- wurtzite ZnO:Ga with 12.5% cation-site substitution and 6.25% of cation sites vacant for charge compensation, fully relaxed, one Zn$_{39}$Ga$_{6}$O$_{48}$ SQS, uniform switching through the layered hexagonal (P6_3/mmc) structure: DFT (PBEsol) (remark: not checked against measurements) ΔE$_{sw}$ (switching barrier) 76.1 meV per formula unit, E$_{reversed}$ − E$_{initial}$ (dopants fixed in place) 6.8 meV per formula unit
- Y-doped wurtzite AlN with Y on 8.33% of cation sites, ε = -2% (biaxial), (0001) film, Al$_{44}$Y$_{4}$N$_{48}$ SQS supercell, collective wurtzite-to-wurtzite inversion via the layered-hexagonal geometry: DFT-LDA (remark: not checked against measurements) ΔE$_{sw}$ (switching barrier) 540.8 meV per formula unit, E$_{reversed}$ − E$_{initial}$ (dopants fixed in place) 0.6 meV per formula unit
- polar orthorhombic (Pca21) ZrO2, (011) film at -1% biaxial strain, lowest unconstrained path found for polarization reversal in 32 formula units: DFT-LDA (remark: not checked against measurements) ΔE$_{sw}$ (switching barrier) 32.6 meV per formula unit
- wurtzite-type AlN with zinc substituted on 16.7% and titanium on 16.7% of the cation sites, (0001) film under +2% biaxial strain, one quasirandom Al$_{32}$Zn$_{8}$Ti$_{8}$N$_{48}$ supercell, lowest of the unconstrained polarization-reversal paths found, 48 f.u. reversed: r2SCAN+rVV10 (remark: not checked against measurements) ΔE$_{sw}$ (switching barrier) 72.1 meV per formula unit
- polar Pca2₁ HfO$_{2}$ containing La on 12.5% of cation sites together with compensating O-site vacancies on 3.12% of O sites, (001) film under 0% biaxial strain, one quasirandom Hf$_{28}$La$_{4}$O$_{62}$ supercell, lowest of the unconstrained polarization-reversal paths found, 32 f.u. reversed: r2SCAN meta-GGA (remark: not checked against measurements) ΔE$_{sw}$ (switching barrier) 77.2 meV per formula unit
- wurtzite-type Al$_{0.67}$Sc$_{0.33}$N with calcium substituted on 8.33% and silicon on 8.33% of the cation sites, 0 GPa, one Al$_{24}$Sc$_{16}$Si$_{4}$Ca$_{4}$N$_{48}$ quasirandom supercell, lowest of the unconstrained ferroelectric switching paths found, 48 formula units: r2SCAN+rVV10 (remark: not checked against measurements) ΔE$_{sw}$ (switching barrier) 59.4 meV per formula unit
- wurtzite AlN with Zn on 16.7% of the cation sites and Zr on 16.7% of the cation sites, (0001) film at +2% biaxial strain, one quasi-random Al32Zn8Zr8N48 cell, uniform polarization reversal through the layered hexagonal structure: r2SCAN+rVV10 (remark: not checked against measurements) ΔE$_{sw}$ (switching barrier) 200.6 meV per formula unit, E$_{reversed}$ − E$_{initial}$ (dopants fixed in place) -7.3 meV per formula unit, P$_{s}$ = ΔP/2 along the c axis 107.5 μC/cm2
- orthorhombic Pca2_1 Hf$_{0.5}$Zr$_{0.5}$O$_{2}$:Sr (3.12% of cation sites) with compensating vacancies on 1.56% and additional uncompensated vacancies on 1.56% of the O sites, unstressed, one Zr$_{16}$Hf$_{15}$SrO$_{62}$ SQS, uniform polarization inversion, polar → tetragonal → reversed polar: r2SCAN meta-GGA (remark: not checked against measurements) ΔE$_{sw}$ (switching barrier) 53.9 meV per formula unit, E$_{reversed}$ − E$_{initial}$ (dopants fixed in place) 30.0 meV per formula unit, P$_{s}$ = ΔP/2 along the c axis 46.3 μC/cm2
- polar orthorhombic (Pca21) ZrO$_{2}$ with Sr on 3.12% of the cation sites and W on 3.12% of the cation sites, unstressed, one Zr$_{30}$SrWO$_{64}$ SQS, uniform polarization inversion, SA-type oxygen displacement across the cation planes, Pbcm structure on the path: r2SCAN+rVV10 (remark: not checked against measurements) ΔE$_{sw}$ (switching barrier) 126.0 meV per formula unit, E$_{reversed}$ − E$_{initial}$ (dopants fixed in place) 0.6 meV per formula unit, P$_{s}$ = ΔP/2 along the c axis 67.1 μC/cm2
- Y- and F-doped o-Hf$_{0.5}$Zr$_{0.5}$O$_{2}$ (Pca2₁), Y on 3.12% of cation sites and F on 1.56% of anion sites, unstressed, one Zr$_{16}$Hf$_{15}$YO$_{63}$F SQS, uniform polarization inversion, polar → tetragonal → reversed polar: r2SCAN meta-GGA (remark: not checked against measurements) ΔE$_{sw}$ (switching barrier) 59.2 meV per formula unit, E$_{reversed}$ − E$_{initial}$ (dopants fixed in place) 4.3 meV per formula unit, P$_{s}$ = ΔP/2 along the c axis 50.2 μC/cm2
- wurtzite AlN:Zr with 6.25% cation-site substitution and 2.08% of cation sites vacant for charge compensation, (0001) film under -1% biaxial strain, one quasirandom Al$_{44}$Zr$_{3}$N$_{48}$ supercell, lowest of the unconstrained polarization-reversal paths found, 48 f.u. reversed: r2SCAN+rVV10 (remark: not checked against measurements) ΔE$_{sw}$ (switching barrier) 76.4 meV per formula unit
- polar orthorhombic (Pca21) HfO$_{2}$ with Sn on 6.25% of the cation sites, (111)-oriented film at -2% epitaxial strain, biaxial, one Hf$_{30}$Sn$_{2}$O$_{64}$ special quasirandom structure, uniform switching through the Pbcm phase, oxygen ions passing through the cation planes: r2SCAN meta-GGA (remark: not checked against measurements) ΔE$_{sw}$ (switching barrier) 161.0 meV per formula unit, E$_{reversed}$ − E$_{initial}$ (dopants fixed in place) -3.8 meV per formula unit, P$_{s}$ = ΔP/2 along the c axis 68.9 μC/cm2
- wurtzite-type AlN with zinc substituted on 8.33% and titanium on 8.33% of the cation sites, (0001) film under -1% biaxial strain, one quasirandom Al$_{40}$Zn$_{4}$Ti$_{4}$N$_{48}$ supercell, lowest of the unconstrained polarization-reversal paths found, 48 f.u. reversed: r2SCAN meta-GGA (remark: not checked against measurements) ΔE$_{sw}$ (switching barrier) 83.4 meV per formula unit
- polar orthorhombic (Pca21) HfO$_{2}$ with Sc on 3.12% of the cation sites and V on 3.12% of the cation sites, unstressed, one Hf$_{30}$ScVO$_{64}$ SQS, uniform polarization inversion, SA-type oxygen displacement across the cation planes, Pbcm structure on the path: DFT-LDA (remark: not checked against measurements) ΔE$_{sw}$ (switching barrier) 152.2 meV per formula unit, E$_{reversed}$ − E$_{initial}$ (dopants fixed in place) -0.6 meV per formula unit, P$_{s}$ = ΔP/2 along the c axis 69.9 μC/cm2
- polar orthorhombic (Pca21) HfO$_{2}$ with Y on 12.5% of the cation sites and W on 6.25% of the cation sites, stress-free cell, one SQS of composition Hf$_{26}$Y$_{4}$W$_{2}$O$_{64}$, uniform +P to -P reversal, polar ↔ spacer layers: HSE06 on r2SCAN+rVV10 geometries (remark: not checked against measurements; may be too low, as this method's own top may lie elsewhere; another path to the same state is lower) ΔE$_{sw}$ (switching barrier) 25.9 meV per formula unit
- polar Pca2₁ HfO$_{2}$ containing Sc on 6.25% of cation sites together with compensating O-site vacancies on 1.56% of O sites, (111)-oriented film at -1% epitaxial strain, biaxial, one Hf$_{30}$Sc$_{2}$O$_{63}$ special quasirandom structure, uniform switching through the Pbcm phase, oxygen ions passing through the cation planes: HSE06 on r2SCAN+rVV10 geometries (remark: not checked against measurements) ΔE$_{sw}$ (switching barrier) 187.1 meV per formula unit
- polar orthorhombic (Pca21) HfO2 with La on 6.25% of the cation sites and Nb on 6.25% of the cation sites, (001) film at -2% biaxial strain, one quasi-random Hf28La2Nb2O64 cell, uniform polarization reversal with the polar and spacer layers swapping roles: DFT (PBEsol) (remark: not checked against measurements) ΔE$_{sw}$ (switching barrier) 55.8 meV per formula unit, E$_{reversed}$ − E$_{initial}$ (dopants fixed in place) -2.7 meV per formula unit, P$_{s}$ = ΔP/2 along the c axis 58.1 μC/cm2
- wurtzite-type AlN with gallium substituted on 8.33% and yttrium on 8.33% of the cation sites, 0 GPa, one Al$_{40}$Ga$_{4}$Y$_{4}$N$_{48}$ quasirandom supercell, lowest of the unconstrained ferroelectric switching paths found, 48 formula units: r2SCAN meta-GGA (remark: not checked against measurements) ΔE$_{sw}$ (switching barrier) 74.3 meV per formula unit
- wurtzite Al$_{0.75}$Sc$_{0.25}$N:Zr with 6.25% cation-site substitution and 2.08% of cation sites vacant for charge compensation, (0001) film under +2% biaxial strain, one quasirandom Al$_{32}$Sc$_{12}$Zr$_{3}$N$_{48}$ supercell, lowest of the unconstrained polarization-reversal paths found, 48 f.u. reversed: HSE06 on r2SCAN+rVV10 geometries (remark: not checked against measurements) ΔE$_{sw}$ (switching barrier) 37.6 meV per formula unit
- wurtzite-type GaN with calcium substituted on 16.7% and silicon on 16.7% of the cation sites, (0001) film under +2% biaxial strain, one quasirandom Ga$_{32}$Ca$_{8}$Si$_{8}$N$_{48}$ supercell, lowest of the unconstrained polarization-reversal paths found, 48 f.u. reversed: HSE06 on r2SCAN+rVV10 geometries (remark: not checked against measurements) ΔE$_{sw}$ (switching barrier) 75.7 meV per formula unit
- polar Pca2₁ HfO$_{2}$ containing Gd on 12.5% of cation sites together with compensating O-site vacancies on 3.12% of O sites, (111) film under 0% biaxial strain, one quasirandom Hf$_{28}$Gd$_{4}$O$_{62}$ supercell, lowest of the unconstrained polarization-reversal paths found, 32 f.u. reversed: DFT (PBEsol) (remark: not checked against measurements) ΔE$_{sw}$ (switching barrier) 37.4 meV per formula unit
- polar orthorhombic (Pca21) HfO$_{2}$ with Ca on 6.25% of the cation sites and Nb on 12.5% of the cation sites, 0 GPa, one Hf$_{26}$Nb$_{4}$Ca$_{2}$O$_{64}$ quasirandom supercell, lowest of the unconstrained ferroelectric switching paths found, 32 formula units: DFT-LDA (remark: not checked against measurements) ΔE$_{sw}$ (switching barrier) 42.4 meV per formula unit
- wurtzite Al$_{0.67}$Sc$_{0.33}$N with Hf on 8.33% of the cation sites and C on 8.33% of the anion sites, 0 GPa, one Al$_{28}$Sc$_{16}$Hf$_{4}$C$_{4}$N$_{44}$ quasirandom supercell, lowest of the unconstrained ferroelectric switching paths found, 48 formula units: r2SCAN+rVV10 (remark: not checked against measurements) ΔE$_{sw}$ (switching barrier) 48.1 meV per formula unit
- polar Pca2₁ HfO$_{2}$ containing Y on 12.5% of cation sites together with compensating O-site vacancies on 3.12% of O sites, (111) film under +2% biaxial strain, one quasirandom Hf$_{28}$Y$_{4}$O$_{62}$ supercell, lowest of the unconstrained polarization-reversal paths found, 32 f.u. reversed: DFT-LDA (remark: not checked against measurements) ΔE$_{sw}$ (switching barrier) 29.0 meV per formula unit
- polar Pca2₁ HfO$_{2}$ containing Ca on 6.25% of cation sites together with compensating O-site vacancies on 3.12% of O sites, (111) film, 0% biaxial strain, Hf$_{30}$Ca$_{2}$O$_{62}$ SQS cell, homogeneous polarization switching via the tetragonal phase: HSE06 on r2SCAN+rVV10 geometries (remark: not checked against measurements; the tetragonal structure is distorted) ΔE$_{sw}$ (switching barrier) 50.4 meV per formula unit
- Be-doped wurtzite ZnO with Be on 25% of cation sites, ε = +1% (biaxial), (0001) film, Zn$_{36}$Be$_{12}$O$_{48}$ SQS supercell, collective wurtzite-to-wurtzite inversion via the layered-hexagonal geometry: r2SCAN+rVV10 (remark: not checked against measurements) ΔE$_{sw}$ (switching barrier) 206.4 meV per formula unit, E$_{reversed}$ − E$_{initial}$ (dopants fixed in place) -2.9 meV per formula unit, P$_{s}$ = ΔP/2 along the c axis 88.5 μC/cm2
- polar Pca2₁ Hf$_{0.75}$Zr$_{0.25}$O$_{2}$ containing Ca on 6.25% of cation sites together with compensating O-site vacancies on 3.12% of O sites, unstressed, one Hf$_{23}$Zr$_{7}$Ca$_{2}$O$_{62}$ SQS, uniform polarization inversion, SA-type oxygen displacement across the cation planes, Pbcm structure on the path: r2SCAN+rVV10 (remark: not checked against measurements) ΔE$_{sw}$ (switching barrier) 147.0 meV per formula unit, E$_{reversed}$ − E$_{initial}$ (dopants fixed in place) -3.2 meV per formula unit, P$_{s}$ = ΔP/2 along the c axis 64.4 μC/cm2
- wurtzite Al$_{0.75}$Sc$_{0.25}$N:Si with 6.25% cation-site substitution and 2.08% of cation sites vacant for charge compensation, ε = +3% (biaxial), (0001) film, Al$_{32}$Sc$_{12}$Si$_{3}$N$_{48}$ SQS supercell, collective wurtzite-to-wurtzite inversion via the layered-hexagonal geometry: r2SCAN meta-GGA (remark: not checked against measurements) ΔE$_{sw}$ (switching barrier) 131.1 meV per formula unit, E$_{reversed}$ − E$_{initial}$ (dopants fixed in place) 1.4 meV per formula unit, P$_{s}$ = ΔP/2 along the c axis 99.5 μC/cm2
- wurtzite ZnO with Ca on 25% of the cation sites, (0001) film at -2% biaxial strain, one quasi-random Zn36Ca12O48 cell, lowest unconstrained path found for polarization reversal in 48 formula units: HSE06 on r2SCAN+rVV10 geometries (remark: not checked against measurements) ΔE$_{sw}$ (switching barrier) 41.4 meV per formula unit
- polar Pca2₁ HfO$_{2}$ containing Be on 3.12% of cation sites together with compensating O-site vacancies on 1.56% of O sites, (111)-oriented film at 0% epitaxial strain, biaxial, one Hf$_{31}$BeO$_{63}$ special quasirandom structure, uniform switching through the Pbcm phase, oxygen ions passing through the cation planes: DFT (PBEsol) (remark: not checked against measurements) ΔE$_{sw}$ (switching barrier) 172.4 meV per formula unit, E$_{reversed}$ − E$_{initial}$ (dopants fixed in place) 13.0 meV per formula unit, P$_{s}$ = ΔP/2 along the c axis 70.1 μC/cm2
- wurtzite-type GaN with beryllium substituted on 4.17% and tin on 4.17% of the cation sites, fully relaxed, one Ga$_{44}$Be$_{2}$Sn$_{2}$N$_{48}$ SQS, uniform switching through the layered hexagonal (P6_3/mmc) structure: r2SCAN+rVV10 (remark: not checked against measurements) ΔE$_{sw}$ (switching barrier) 465.3 meV per formula unit, E$_{reversed}$ − E$_{initial}$ (dopants fixed in place) 0.0 meV per formula unit, P$_{s}$ = ΔP/2 along the c axis 134.1 μC/cm2
- wurtzite-type AlN with magnesium substituted on 16.7% and hafnium on 16.7% of the cation sites, ε = -3% (biaxial), (0001) film, Al$_{32}$Mg$_{8}$Hf$_{8}$N$_{48}$ SQS supercell, collective wurtzite-to-wurtzite inversion via the layered-hexagonal geometry: DFT-LDA (remark: not checked against measurements) ΔE$_{sw}$ (switching barrier) 454.1 meV per formula unit, E$_{reversed}$ − E$_{initial}$ (dopants fixed in place) -5.8 meV per formula unit, P$_{s}$ = ΔP/2 along the c axis 135.4 μC/cm2